Compound  Symmetry  Case  Functional  Remark  Defect formation enthalpy ΔHf [eV]
KAuI4  P21/c  neutral H at an interstitial site, 24-atom cell, chemical potentials of the pure elements  r2SCAN-L  doubtful: it includes the strain energy of another functional's geometry  0.66